Calculated properties

the gas-phase dissociation ZnEt2(NH3) → ZnEt2 + NH3 was studied in CCSD(T)//ωB97X-D3(BJ) (remark: not checked against measurements), where its bond cleavage energy at 0 K equals 0.34 eV. the gas-phase dissociation TeMe(OtBu) → TeMe + OtBu was studied in r2SCAN-D4//ωB97X-D3(BJ) (remark: not checked against measurements), where its bond cleavage energy at 0 K equals 2.03 eV. Within ωB97M-V//ωB97X-D3(BJ), the gas-phase dissociation Mo(vtms)(CO)5 → Mo(vtms)(CO)4 + CO (vtms: vinyltrimethylsilane) (remark: not checked against measurements; a structure keeps a stray imaginary mode) is found to have a bond cleavage energy at 0 K of 1.20 eV. the gas-phase dissociation ScCl2(NEt2) → ScCl(NEt2) + Cl was studied in B2GP-PLYP-D3(BJ)//ωB97X-D3(BJ) (remark: not checked against measurements), where its bond cleavage energy at 0 K equals 5.42 eV. the gas-phase dissociation NbHEt4 → NbEt4 + H was studied in r2SCAN-D4//ωB97X-D3(BJ) (remark: not checked against measurements), where its bond cleavage energy at 0 K equals 2.38 eV. the gas-phase dissociation Ti(OMe)4(SMe2) → Ti(OMe)3(SMe2) + OCH3 was studied in B2GP-PLYP-D3(BJ)//ωB97X-D3(BJ) (remark: not checked against measurements), where its bond cleavage energy at 0 K equals 4.12 eV. Within B2GP-PLYP-D3(BJ)//ωB97X-D3(BJ), the gas-phase dissociation Cu(nacnac)(N2) → Cu(nacnac) + N2 (nacnac: N,N'-dimethyl-2,4-pentanediiminato) (remark: not checked against measurements) is found to have a bond cleavage energy at 0 K of 0.64 eV. Within ωB97M-V//ωB97X-D3(BJ), the gas-phase dissociation AsH2(hmds) → AsH(hmds) + H (hmds: bis(trimethylsilyl)amido) (remark: not checked against measurements) is found to have a bond cleavage energy at 0 K of 2.83 eV. Within CCSD(T)//ωB97X-D3(BJ), the gas-phase dissociation V(NMe2)2 → V(NMe2) + NMe2 (remark: not checked against measurements) is found to have a bond cleavage energy at 0 K of 3.50 eV. Within CCSD(T)//ωB97X-D3(BJ), the gas-phase dissociation GeCl2(PMe3) → GeCl2 + PMe3 (remark: not checked against measurements) is found to have a bond cleavage energy at 0 K of 1.10 eV. the gas-phase dissociation CoCp(PH3) → Co(PH3) + Cp was studied in CCSD(T)//ωB97X-D3(BJ) (remark: not checked against measurements; some of this molecule's thresholds have a large triples correction; a ground state's spin is unsure), where its bond cleavage energy at 0 K equals 4.44 eV. the gas-phase dissociation La(OH)(OEt)2 → La(OEt)2 + OH was studied in CCSD(T)//ωB97X-D3(BJ) (remark: not checked against measurements), where its bond cleavage energy at 0 K equals 5.14 eV. Within CCSD(T)//ωB97X-D3(BJ), the gas-phase dissociation CF3CHFCF3 → CF3CHF + CF3 (parent molecule: 1,1,1,2,3,3,3-heptafluoropropane) (remark: not checked against measurements) is found to have a bond cleavage energy at 0 K of 4.02 eV. gas-phase BH2(NiPr2) fragmentation yielding BH2 and NiPr2 was studied in CCSD(T)//ωB97X-D3(BJ) (remark: not checked against measurements), where its bond cleavage energy at 0 K equals 5.59 eV. the gas-phase dissociation CoCp(CO)(py) → CoCp(CO) + pyridine (py: pyridine) was studied in B2GP-PLYP-D3(BJ)//ωB97X-D3(BJ) (remark: not checked against measurements; the double hybrid and the other functionals disagree; a ground state's spin is unsure; spin-contaminated), where its bond cleavage energy at 0 K equals -0.05 eV. Within r2SCAN-D4//ωB97X-D3(BJ), the gas-phase dissociation CrCpF → CrF + Cp (remark: not checked against measurements) is found to have a bond cleavage energy at 0 K of 2.99 eV. the gas-phase dissociation CoEt(CO)4 → CoEt(CO)3 + CO was studied in PBE0-D3(BJ)//ωB97X-D3(BJ) (remark: not checked against measurements), where its bond cleavage energy at 0 K equals 1.02 eV. Within CCSD(T)//ωB97X-D3(BJ), the reaction WCl3Br2(g) → WCl2Br2(g) + Cl(g) (remark: not checked against measurements; some of this molecule's thresholds have a large triples correction) is found to have a bond cleavage energy at 0 K of 2.68 eV. Within r2SCAN-D4//ωB97X-D3(BJ), the gas-phase dissociation CoCp(CO)(NCMe) → CoCp(CO) + MeCN (NCMe: acetonitrile) (remark: not checked against measurements; a ground state's spin is unsure) is found to have a bond cleavage energy at 0 K of 0.90 eV. Within r2SCAN-D4//ωB97X-D3(BJ), the gas-phase dissociation AsCl2(hmds) → AsCl(hmds) + Cl (hmds: bis(trimethylsilyl)amido) (remark: not checked against measurements) is found to have a bond cleavage energy at 0 K of 3.21 eV. the gas-phase dissociation TiCl4(py) → TiCl4 + pyridine (py: pyridine) was studied in r2SCAN-D4//ωB97X-D3(BJ) (remark: not checked against measurements), where its bond cleavage energy at 0 K equals 0.64 eV. the gas-phase dissociation Pt(OH)(Me-amd) → Pt(Me-amd) + OH (Me-amd: N,N'-dimethylacetamidinato) was studied in B2GP-PLYP-D3(BJ)//ωB97X-D3(BJ) (remark: not checked against measurements), where its bond cleavage energy at 0 K equals 4.27 eV. Within CCSD(T)//ωB97X-D3(BJ), the gas-phase dissociation TaCl3(OEt) → TaCl3 + OEt (remark: not checked against measurements; a ground state's spin is unsure; a structure keeps a stray imaginary mode) is found to have a bond cleavage energy at 0 K of 4.55 eV. Within B2GP-PLYP-D3(BJ)//ωB97X-D3(BJ), the gas-phase dissociation YEt2(NH2) → YEt(NH2) + C2H5 (remark: not checked against measurements) is found to have a bond cleavage energy at 0 K of 2.67 eV. the gas-phase dissociation Sb(OH)(OiPr)2 → Sb(OiPr)2 + OH was studied in ωB97M-V//ωB97X-D3(BJ) (remark: not checked against measurements), where its bond cleavage energy at 0 K equals 3.82 eV. the gas-phase dissociation InMe2(iBu) → InMe(iBu) + CH3 was studied in CCSD(T)//ωB97X-D3(BJ) (remark: not checked against measurements), where its bond cleavage energy at 0 K equals 2.72 eV. the gas-phase dissociation PdF(hfac) → Pd(hfac) + F (hfac: hexafluoroacetylacetonato) was studied in PBE0-D3(BJ)//ωB97X-D3(BJ) (remark: not checked against measurements), where its bond cleavage energy at 0 K equals 3.13 eV. Within r2SCAN-D4//ωB97X-D3(BJ), the gas-phase dissociation SbCl2(NEt2) → SbCl(NEt2) + Cl (remark: not checked against measurements) is found to have a bond cleavage energy at 0 K of 3.49 eV. Within CCSD(T)//ωB97X-D3(BJ), the gas-phase dissociation TiCl2(OMe)2 → TiCl(OMe)2 + Cl (remark: not checked against measurements; some of this molecule's thresholds have a large triples correction) is found to have a bond cleavage energy at 0 K of 4.23 eV. the gas-phase dissociation Se(NHMe)(NEtMe) → Se(NHMe) + NEtMe was studied in PBE0-D3(BJ)//ωB97X-D3(BJ) (remark: not checked against measurements), where its bond cleavage energy at 0 K equals 1.74 eV. the gas-phase dissociation PdCp(NH2) → PdCp + NH2 was studied in CCSD(T)//ωB97X-D3(BJ) (remark: not checked against measurements; some of this molecule's thresholds have a large triples correction; a structure keeps a stray imaginary mode), where its bond cleavage energy at 0 K equals 2.49 eV. Within ωB97M-V//ωB97X-D3(BJ), the gas-phase dissociation Sn(hmds)(OH) → Sn(OH) + hmds (hmds: bis(trimethylsilyl)amido) (remark: not checked against measurements) is found to have a bond cleavage energy at 0 K of 3.52 eV.